DFT results

We ran DD-RSH-CAM on Be on the Si site in α-quartz SiO2 (P3221, no. 154) (remark: this charge state isn't settled) and found that its displacement of Be from the lattice site in charge state +2 is 0.95 angstrom.